{"formula": "In diffusion along the coincidence interface of Cu(111) with N-terminated WC-type TaN(0001)", "case": "matched at 4:3 surface cells, rotated by 30°, TaN strained by -0.6% and -0.6%", "xc": "DFT-r2SCAN", "remark": "this method missed its lab check; an idealized interface", "energy of the substitutional In above the most stable state of In there [eV]": 0.00, "energy of the pair of substitutional In and a vacancy on Cu sites above the most stable state of In there [eV]": 0.07}